Compound & Symmetry & Theory & Result \\
\hline
NiAs-type NiTe & P63/mmc & GGA-PBE & mean density of states in a window of roughly ±0.2 eV centred on E_F 0.601 states/eV per atom; avg. Fermi velocity v_F 4.881 10⁵ m/s \\
B2 MnNi & Pm-3m & GGA-PBEsol & mean density of states in a window of roughly ±0.2 eV centred on E_F 0.769 states/eV per atom; avg. Fermi velocity v_F 3.413 10⁵ m/s; spin polarisation near the Fermi level -64.66 %; G_H 45.05 GPa; polycrystalline Young's modulus (Hill) 124.4 GPa; maximum spin magnetic moment on a single atom 3.429 μB \\
PdRu & R-3m & r²SCAN & mean density of states in a window of roughly ±0.2 eV centred on E_F 1.329 states/eV per atom; avg. Fermi velocity v_F 4.046 10⁵ m/s; structural energy difference relative to the P4/mmm form -46.56 meV atom⁻¹ \\
NbW3 & Cmmm & TPSS & mean density of states in a window of roughly ±0.2 eV centred on E_F 0.404 states/eV per atom; avg. Fermi velocity v_F 7.481 10⁵ m/s \\